First-principles data

Zr2SrBaO6 (Pmm2) (uniaxially strained by -0.5% along [010]) was studied in PBEsol (remark: doubtful), where its directional harmonic mean hole mass ⟨1/m_h*⟩⁻¹ equals 1.374 mₑ.